DFT results

| Crystal | Space group | Case | Functional | Remark | Surface energy [J/m2] |
|---|---|---|---|---|---|
| rock-salt YBi | Fm-3m | (110) surface, 11.0 Å film | DFT (LDA) | doubtful: it includes the strain energy of another functional's geometry | 1.17 |